Computed values

According to r²SCAN, CuPtSe4 (P2/m) has a volume-specific absorption cross-section σ_abs/V of a small sphere in H₂O (400–700 nm) of 17 μm²/μm³ and a volume-specific absorption cross-section σ_abs/V of a small sphere in H₂O (700–1350 nm) of 4.6 μm²/μm³. At the r²SCAN level, BaIr4Ge6 (Fmm2) shows a volume-specific absorption cross-section σ_abs/V of a small sphere in H₂O (400–700 nm) of 7.9 μm²/μm³ and a volume-specific absorption cross-section σ_abs/V of a small sphere in H₂O (700–1350 nm) of 2.8 μm²/μm³. At the r²SCAN level, Ti3Pd5 (Ibam) shows a volume-specific absorption cross-section σ_abs/V of a small sphere in H₂O (400–700 nm) of 10 μm²/μm³ and a volume-specific absorption cross-section σ_abs/V of a small sphere in H₂O (700–1350 nm) of 4.7 μm²/μm³. According to r²SCAN, Na2B29 (Imm2) has a volume-specific absorption cross-section σ_abs/V of a small sphere in H₂O (400–700 nm) of 6.0 μm²/μm³ and a volume-specific absorption cross-section σ_abs/V of a small sphere in H₂O (700–1350 nm) of 5.7 μm²/μm³. At the r2SCAN+rVV10 level, RbCuZrTe2S (Cmcm) shows a volume-specific absorption cross-section σ_abs/V of a small sphere in H₂O (400–700 nm) of 14 μm²/μm³ and a volume-specific absorption cross-section σ_abs/V of a small sphere in H₂O (700–1350 nm) of 3.4 μm²/μm³. At the r²SCAN level, ScRu4B4 (I41/acd) shows a volume-specific absorption cross-section σ_abs/V of a small sphere in H₂O (400–700 nm) of 11 μm²/μm³ and a volume-specific absorption cross-section σ_abs/V of a small sphere in H₂O (700–1350 nm) of 3.3 μm²/μm³. At the r²SCAN level, ScRh4CuGa2 (P4/mmm) shows a volume-specific absorption cross-section σ_abs/V of a small sphere in H₂O (400–700 nm) of 13 μm²/μm³ and a volume-specific absorption cross-section σ_abs/V of a small sphere in H₂O (700–1350 nm) of 5.4 μm²/μm³. According to r²SCAN, Sc2NbAlB8 (P6/mmm) has a volume-specific absorption cross-section σ_abs/V of a small sphere in H₂O (400–700 nm) of 16 μm²/μm³ and a volume-specific absorption cross-section σ_abs/V of a small sphere in H₂O (700–1350 nm) of 4.9 μm²/μm³.